r2SCAN ΔSCF on r2SCAN+rVV10 geometries gives a Cl atom (bonded to Hf, and to La of the surface; one of 2 alike) of intact adsorbed HfCl4 on bare hexagonal La2O3(0001) (coverage 0.83 per nm²) (remark: not checked against measurements; a little less sure, as it converged slowly) a Cl 2p3/2 binding energy minus that of Cl bonded to Hf in gaseous HfCl4 of -2.65 eV and a final-state contribution to the Cl 2p3/2 core-level shift relative to Cl bonded to Hf in gas-phase HfCl4 of -1.08 eV. PBEsol ΔSCF on r2SCAN+rVV10 geometries gives a Cl atom (bonded to Cu of the surface) of reacted Si(nPr)Cl3 (split into C3H7Cl2Si (on Cu and O) and Cl (on Cu)) on Cu2O(111) (clean surface) (coverage 0.81 per nm²) (remark: not checked against measurements; another termination may be more stable; the surface is metastable, as it has a lower form; includes a rearrangement of the slab; other products may be lower) a core-level Cl 2p3/2 binding-energy shift relative to Cl bonded to Si in gaseous Si(nPr)Cl3 of -2.93 eV. PBEsol ΔSCF on r2SCAN+rVV10 geometries gives a Cl atom (in Cl2Zr; bonded to Zr, and to Ga of the surface) of the adsorbed product of the step O-H* + O-ZrCl3* → (O)2ZrCl2* + HCl (earlier: ZrCl4 binds at O-H and loses Cl as HCl) on non-crystalline InGaZnO4 carrying 6.9 OH per nm² of surface (coverage 0.86 per nm²) (remark: not checked against measurements; one small patch, and a learned potential made the glass; the surface is metastable, as it has a lower form; the product may have lower forms) a Cl 2p3/2 binding energy minus that of Cl bonded to Zr in gaseous ZrCl4 of -2.67 eV. RPBE ΔSCF on r2SCAN+rVV10 geometries gives a Cl atom (in AlCl2; bonded to Al, and to Cu of the surface) of the adsorbed product of the step AlCl3 → AlCl2* + Cl* on pristine copper (111) substrate (coverage 1.14 per nm²) (remark: not checked against measurements; the product may have lower forms) a ΔBE(Cl 2p3/2) vs. Cl bonded to Al in AlCl3(g) (adsorbate-free surface work function Φ added) of -3.19 eV. HSE06 ΔSCF on r2SCAN+rVV10 geometries predicts that a Cl atom (bonded to Mo, and to Hf of the surface; accepting an H bond from O) of intact adsorbed MoO2Cl2 on hydroxylated monoclinic HfO2(001), with 7.6 bridging OH per nm² (coverage 0.95 per nm²) (remark: not checked against measurements) has a Cl 2p3/2 binding energy minus that of Cl bonded to Mo in gaseous MoO2Cl2 of -3.03 eV. r2SCAN ΔSCF on r2SCAN+rVV10 geometries predicts that a Cl atom (bonded to Al; accepting an H bond from N; one of 3 alike) of intact adsorbed AlCl3 on amorphous Si2N2O with 1.7 NH2, 3.4 OH and 3.4 NH per nm² (coverage 0.85 per nm²) (remark: not checked against measurements; one small patch, and a learned potential made the glass; the surface is metastable, as it has a lower form; a bond of the surface opens) has a Cl 2p3/2 binding energy minus that of Cl bonded to Al in gaseous AlCl3 of -3.18 eV, a Cl 2p3/2 CLS in the initial-state approximation, relative to Cl bonded to Al in isolated AlCl3 molecules of -2.28 eV and a final-state contribution to the Cl 2p3/2 core-level shift relative to Cl bonded to Al in gas-phase AlCl3 of -0.90 eV. RPBE ΔSCF on r2SCAN+rVV10 geometries gives a Cl atom (in Cl4W; bonded to W, and to Si of the surface) of reacted WCl5 (split into Cl4W (on Ni and Si) and Cl (on Si)) on bare NiSi(010), in the setting Pnma, whose b is the shortest axis (coverage 0.89 per nm²) (remark: not checked against measurements; the thin slab distorts; the surface is metastable, as it has a lower form; other products may be lower) a ΔBE(Cl 2p3/2) vs. Cl bonded to H in HCl(g) (adsorbate-free surface work function Φ added) of -3.73 eV. PBEsol ΔSCF on r2SCAN+rVV10 geometries gives a Cl atom (bonded to W, and to Ti of the surface; one of 4 alike) of intact adsorbed WCl5 on bare TiN(100) (coverage 0.86 per nm²) (remark: not checked against measurements) a ΔBE(Cl 2p3/2) vs. Cl bonded to H in HCl(g) (adsorbate-free surface work function Φ added) of -5.47 eV. HSE06 ΔSCF on r2SCAN+rVV10 geometries predicts that a Cl atom (bonded to Mo; one of 2 alike) of intact adsorbed MoO2Cl2 on F/AlN(0001) at θ = 0.75 F per surface Al (coverage 1.00 per nm²) (remark: not checked against measurements; the slab has an unscreened polarization field; a bond of the surface opens; less sure, as electrons probably drifted into a level that the hole pulls down) has a Cl 2p3/2 binding energy minus that of Cl bonded to Mo in gaseous MoO2Cl2 of -0.58 eV. PBEsol ΔSCF on r2SCAN+rVV10 geometries predicts that a Cl atom (bonded to Mo; accepting an H bond from O; one of 4 alike) of intact adsorbed MoOCl4 on hydroxylated (001) surface of anatase TiO2 with 4.7 terminal OH groups per nm² (coverage 0.78 per nm²) (remark: not checked against measurements; the real surface's full reconstruction is left out) has a Cl 2p3/2 binding energy minus that of Cl bonded to Mo in gaseous MoOCl4 of -1.42 eV. PBEsol ΔSCF on r2SCAN+rVV10 geometries gives a Cl atom (in Cl4Ta; bonded to Ta; one of 2 alike) of reacted TaCl5 (split into Cl4Ta (on Al and Ru) and Cl (on Al and Ru)) on bare RuAl(110) (coverage 1.00 per nm²) (remark: not checked against measurements; other products may be lower) a ΔEB(Cl 2p3/2) + Φ(adsorbate-free surface), relative to the average over 5 Cl bonded to Ta in gaseous TaCl5 of -2.51 eV. r2SCAN ΔSCF on r2SCAN+rVV10 geometries predicts that a Cl atom (bonded to Si) of intact adsorbed SiMeCl3 on bare Rh(111) (coverage 1.01 per nm²) (remark: not checked against measurements; at best metastable, as a reacted form is lower; the hole is probably overscreened in this small cell; a charge-transfer final state, so the main line may lie higher) has a core-level Cl 2p3/2 binding-energy shift (relative to Cl bonded to Si in gaseous SiMeCl3, after adding the adsorbate-free surface's work function) of -0.54 eV and a final-state (screening) part of the Cl 2p3/2 shift (relative to Cl bonded to Si in gaseous SiMeCl3, after adding the adsorbate-free surface's work function) of -1.66 eV. PBEsol ΔSCF on r2SCAN+rVV10 geometries gives a Cl atom (bonded to Al of the surface; one of 2 alike) of reacted Cl2 (split into 2 × Cl (on Al)) on pristine aluminum (111) substrate (coverage 0.91 per nm²) (remark: not checked against measurements; other products may be lower) a Cl 2p3/2 XPS BE shift (ref. Cl bonded to Cl in Cl2 gas, adsorbate-free surface WF added) of -5.67 eV. PBEsol ΔSCF on r2SCAN+rVV10 geometries predicts that a Cl atom (bonded to Si of the surface) of reacted SOCl2 (split into ClOS (on Si) and Cl (on Si)) on H-terminated Si(111) (one H per top-layer Si atom) (coverage 0.87 per nm²) (remark: not checked against measurements; other products may be lower) has a Cl 2p3/2 binding energy minus that of Cl bonded to S in gaseous SOCl2 of -2.42 eV. r2SCAN ΔSCF on r2SCAN+rVV10 geometries predicts that a Cl atom (bonded to Mo; one of 2 alike) of intact adsorbed MoO2Cl2 on hydroxylated MgO(111), with 13.1 bridging OH per nm² (coverage 1.09 per nm²) (remark: not checked against measurements; a bond of the surface opens; less sure, as electrons probably drifted into a level that the hole pulls down) has a Cl 2p3/2 binding energy minus that of Cl bonded to Mo in gaseous MoO2Cl2 of -4.80 eV and a final-state contribution to the Cl 2p3/2 core-level shift relative to Cl bonded to Mo in gas-phase MoO2Cl2 of -1.14 eV. PBEsol ΔSCF on r2SCAN+rVV10 geometries gives a Cl atom (in Cl2MoO; bonded to Mo, and to Si of the surface) of reacted MoOCl4 (split into Cl2MoO (on Co and Si), Cl (on Si) and Cl (on Co and Si)) on CoSi2(111) without adsorbates, its outer trilayer consisting of one Co plane between two Si planes (coverage 0.91 per nm²) (remark: not checked against measurements; other products may be lower) a ΔBE(Cl 2p3/2) vs. Cl bonded to Mo in MoOCl4(g) (adsorbate-free surface work function Φ added) of -2.11 eV.